Calculated properties

Calculations on gaseous TeMePh⁻ (doublet, in loosely held pieces, anion of: methyl(phenyl)tellurium) with ωB97X-D3(BJ) (remark: the ion is at best metastable) yield a minimum Te-C distance of 2.103 Å.